{"formula": "gas-phase dissociation GeMe(SiH3)⁻ → Ge(SiH3) + CH3⁻", "xc": "ωB97M-V//ωB97X-D3(BJ)", "remark": "not checked against measurements", "ΔE of dissociation at 0 K [eV]": 3.85}
{"formula": "isolated N atom adsorbed on the bare Ta termination of θ-TaN(0001)", "xc": "RPBE", "remark": "not checked against measurements", "E_ads (vs. isolated atom, negative = bound) [eV]": -7.385}
{"formula": "hydrogenated amorphous silicon carbonitride (SiCN:H) with 39% H (modelled as Si36N22C28H54)", "case": "reaction Si-N + NH3 → Si-NH2 + H-N of one molecule with one Si-N bond, at one 1.77 Å bond picked as typical, with the attacked Si bonded to 1 N and 3 C, and the leaving N to 3 Si at angles of 113° and 119° to the bond", "xc": "PBE0-D3(BJ) on r2SCAN+rVV10 geometries", "remark": "not checked against measurements; the glass is a bond-switching model", "energy of the unreacted molecule adjacent to the bond vs. the isolated molecule and guest-free glass [eV]": -0.43}
{"formula": "polar orthorhombic (space group No. 29) HfO2 with Ce on 6.25% of cation sites, the dopants arranged to fill adjacent cation planes normal to c in turn", "case": "σ = 0, Hf30Ce2O64 supercell", "xc": "DFT (LDA)", "remark": "not checked against measurements", "bulk modulus K (VRH) [GPa]": 234, "VRH shear modulus [GPa]": 114}
{"formula": "ZrSiO4", "sg": "#141", "case": "interstitial Ar (Ar_{i})", "xc": "DD-RSH-CAM", "remark": "the carriers may be the host's own; a lower state may be missing; the guest may have taken a host atom's site; this method missed its lab check", "transition level (0/2+) above E_v [eV]": 2.82, "transition level (0/2+) below E_c [eV]": 5.15}
{"formula": "ZnInGaO4 (zinc indium gallium oxide)", "sg": "#160", "case": "vacancy on O's site, direction-averaged, neutral defects on Ga1Zn3-coordinated oxygen sites of the ordered structure", "xc": "r2SCAN + T-matrix and Boltzmann transport", "remark": "this method missed its lab check; the real, disordered material conducts heat much less well; a lower structure may have been missed; this charge state may not be the stable one", "defect concentration giving Δκ_L/κ_L,0 = −10% at room temperature [cm⁻³]": 2.8e+19, "defect concentration giving Δκ_L/κ_L,0 = −50% at room temperature [cm⁻³]": 6.3e+20}
{"formula": "gas-phase reaction Zn(hmds)2 → Zn(hmds) + hmds", "case": "hmds: bis(trimethylsilyl)amido", "xc": "r2SCAN-D4//PBE0-D3(BJ)", "remark": "not checked against measurements", "enthalpy of bond dissociation at 298 K [kJ/mol]": 382.3}
{"formula": "H interstitial near where pseudomorphic Al0.25Ga0.75N meets the (0001) face of GaN", "case": "0.1 Å into the Al0.25Ga0.75N from interface 2, the N face, (000-1), of GaN against Al0.25Ga0.75N, bonded to 1 Ga + 1 N at charge +1, bonded to 1 Al + 2 Ga at charge -1", "xc": "HISS", "remark": "one site in one model; its depth differs with its charge; the same calculation in HSE06 missed its lab check", "U_eff = E(q+1) + E(q−1) − 2E(q) at q = 0 [eV]": -1.92}
{"formula": "amorphous SiO2 with 4.1 OH per nm², carrying the product of O-H* + Mo(PhEt)2 → O-Mo(PhEt)(PhEt·H)*", "case": "reaction Mo(PhEt)(PhEt·H)* + H2 → Mo(PhEt·H)(H2)* + PhEt (with the co-reactant's H-H bond parted), 1.45 nm² cell", "xc": "r2SCAN+rVV10", "remark": "one patch of a glass that a learned potential made; the precursor's own reaction is doubtful; the slab has a lower form", "transition-state Bader charge of the reacting Mo atom [e]": 1.43}
{"formula": "amorphous oxide with a metal composition of In:Ga:Zn = 1:4:1", "case": "O atom (neighbours Ga at 1.84 Å (which has 3 O), Ga at 1.85 Å (4 O), Zn at 1.98 Å (4 O); 3.17 Å from the defect) at an O vacancy (charge +1; the missing O was bonded to 2 Ga and 1 Zn; nearest metals Zn at 1.8 Å, Ga at 1.8 Å, Ga at 2.3 Å, Zn at 3.5 Å and In at 3.6 Å)", "xc": "DFT (r2SCAN)", "remark": "a learned potential made the glass; this form is never the stable one in HSE06", "s-projected atomic spin population (PAW sphere) [electrons]": 0.005, "p-projected spin density integrated over the atomic PAW sphere [electrons]": 0.076}
{"formula": "hawleyite (CdS)", "case": "interstitial Na (Na_{i})", "xc": "r2SCAN with HSE06 band edges + a hydrogenic model with r2SCAN's band mass", "remark": "a lower state may be missing", "donor level (0/+) above E_v [eV]": 2.08, "donor level (0/+) below E_c [eV]": 0.03, "measured": "CdS (P63mc): defect level below the conduction band 31.5 meV (for Na, donor, interstitial), defect level below the conduction band 31.5 meV (for Na, interstitial donor)"}
{"formula": "reaction Co(iPr-amd)2(g) + AlH(CH3)2(g) → CoAl(s) + 2 CH3CN(g) + 5 C2H4(g) + 2 HCN(g) + 5/2 H2(g) + 2 CH4(g)", "case": "iPr-amd: N,N'-diisopropylacetamidinate", "xc": "ωB97M-V with measured sublimation enthalpies and rev-vdW-DF2's formation energy of the solid", "remark": "this method missed its lab check", "reaction enthalpy at 298 K [eV]": 5.96}
{"formula": "t-Hf0.5Zr0.5O2:Gd (P42/nmc) with 6.25% Gd on the cation sublattice and 1.56% charge-compensating V_O on the O sublattice", "case": "coherent with the (111) plane of the polar phase at +3% biaxial strain, in its own most stable orientation, one SQS supercell (Hf15Zr15Gd2O63)", "xc": "r2SCAN+rVV10", "remark": "not checked against measurements; the tetragonal cell is distorted, and is tetragonal only on average", "smallest pseudocubic lattice constant [Å]": 5.140, "median of the three pseudocubic lattice parameters [Å]": 5.176, "longest pseudocubic lattice constant [Å]": 5.222}
{"formula": "fluorine interstitial defect in amorphous In-Ga-Zn oxide of metal composition In:Ga:Zn = 2:3:1", "case": "fluoride site at q = -1, bond lengths F–Zn 1.99 Å and F–In 2.22 Å, E_F at the CBM, referenced to ½F2", "xc": "HISS", "remark": "a learned potential made the glass; not checked against measurements; one site in one model", "E^f (q = -1) [eV]": -3.71}
{"formula": "Cu", "sg": "#225", "case": "Mo-F pair (Mo on Cu's site and F on Cu's site), separated by 2.10 Å, their lattice sites by 2.53 Å, 4 host atoms adjacent to both, 108-site supercell", "xc": "RPBE on rescaled r2SCAN geometries", "remark": "the same calculation in r2SCAN missed its lab check on indium's pairs in Cu and Ag", "binding energy (positive for attraction) [eV]": 0.197}
{"formula": "RuAl", "sg": "Pm-3m", "case": "Zr on Al's site at the antiphase boundary on (110), with a shift of 1/2[1-11], after sliding sideways from the ideal structure", "xc": "DFT (r2SCAN)", "remark": "not checked against measurements", "segregation energy at the site closest to the fault plane (negative = bound) [eV]": -0.149}
{"formula": "the gas-phase dissociative ionization e⁻ + YCl2(OiPr) → YCl2⁺ + OiPr + 2 e⁻", "xc": "ωB97M-V//ωB97X-D3(BJ)", "remark": "not checked against measurements", "thermodynamic threshold energy at 0 K [eV]": 11.70}
{"formula": "amorphous form of Ga2O3", "case": "Ga atom (neighbours O at 1.88, 1.89, 1.90, 2.01 and 2.09 Å; nearest metal Ga at 2.80 Å; 4.26 Å from the defect) at an O vacancy (charge +1; the missing O was bonded to 2 Ga; nearest metals Ga at 1.8 Å, Ga at 1.9 Å, Ga at 2.6 Å, Ga at 3.6 Å and Ga at 3.6 Å)", "xc": "LAK on r2SCAN geometries", "remark": "a learned potential made the glass; the structure isn't a minimum in HSE06; this form is never the stable one in HSE06", "s-projected atomic spin population (PAW sphere) [electrons]": 0.001, "p-projected spin density integrated over the atomic PAW sphere [electrons]": 0.002, "d component of the site-projected spin magnetisation (PAW sphere) [electrons]": 0.001}
{"formula": "IrF on CO-precovered Ir(211) (7.3 CO/nm²)", "case": "1.09 nm² surface supercell", "xc": "r2SCAN+rVV10//rev-vdW-DF2", "remark": "the same calculation in rev-vdW-DF2 missed its lab check on clean surfaces; the layer rearranges into a higher form than its reference, and a lower one may exist; the layer has a lower arrangement that the search missed", "E_form (ref. Ir(s), HF(g), H2(g)) [eV]": 0.18, "change in E_ads with respect to the pristine surface (positive = less strongly bound) [eV]": 0.53}
{"formula": "a-Al2O3 with an OH site density of 7.2 sites/nm²", "case": "bis(ethylcyclopentadienyl)ruthenium adsorbed on a full inhibitor layer of bis(dimethylamino)dimethylsilane (bound by SiMe2(NMe2)2 + H* → SiC4H12N* + C2H7N; 1.8 per nm²), 1.11 nm² surface unit cell", "xc": "optB88-vdW//r2SCAN+rVV10", "remark": "not checked against measurements; one patch of a glass that a learned potential made; the slab has a lower form", "non-dissociative adsorption energy (negative if bound) [eV]": -0.95}
{"formula": "Al-doped antipolar orthorhombic Pbca HfO2 with 6.25% Al on the cation sites and 1.56% charge-compensating O vacancies on the O sites", "case": "coherent with the (001) plane of the polar phase at +1% biaxial strain, in its own most stable orientation, one SQS supercell (Hf30Al2O63)", "xc": "HSE06 on r2SCAN+rVV10 geometries", "remark": "not checked against measurements", "ΔE vs. polar Pca21 film [meV per formula unit]": 12.8}
{"formula": "Cl-terminated Si(100)-(2×1), one Cl per surface dimer atom", "case": "inhibitor layer of butanethiol (bound by BuSH + Cl* → C4H9S* + HCl), 1.18 nm² surface unit cell", "xc": "HSE06-D3(BJ)//r2SCAN+rVV10", "remark": "r2SCAN+rVV10 missed its lab check on layers' densities and losses; the full layer is unfavourable at 200 °C and 100 Pa; this layer may not form", "reaction energy per added molecule from 5.9 to 6.8 per nm² [eV]": 0.14}
{"formula": "wurtzite AlN", "sg": "P63mc", "case": "interstitial C, in its lowest form at each charge", "xc": "hybrid DFT (HSE06)", "remark": "the spin is unsure; not checked against measurements", "change in defect formation energy at -1.5% volumetric strain under hydrostatic deformation, charge state 0 [meV]": 262, "change in defect formation energy at +1.5% volumetric strain under hydrostatic deformation, charge state 0 [meV]": -257, "change in defect formation energy at -2% biaxial strain in the (001) plane for charge state 0 [meV]": 395, "change in defect formation energy at +2% biaxial strain in the (001) plane for charge state 0 [meV]": -540, "strain-induced shift in formation energy for the lowest-energy defect orientation, uniaxial stress along [100], -1% strain, q = 0 [meV]": 53, "strain-induced shift in formation energy for the lowest-energy defect orientation, uniaxial stress along [100], +1% strain, q = 0 [meV]": -108}
{"formula": "MgO", "sg": "Fm-3m", "case": "C on O's site, charge +4, C relaxed off the site, like an interstitial beside a vacancy, no free-carrier scattering, 1e20 defects/cm³", "xc": "PBEsol (partly with r2SCAN force constants) + T-matrix and Boltzmann transport", "remark": "the same calculation in r2SCAN missed its lab check on dopants that give free carriers; the defect's scattering is probably a little low", "κ_lat at room temperature with boundary scattering (L = 20 nm) [W/(m·K)]": 13.2, "κ_lat at room temperature with boundary scattering (L = 100 nm) [W/(m·K)]": 18.8, "κ_lat at room temperature with boundary scattering (L = 1000 nm) [W/(m·K)]": 24.6}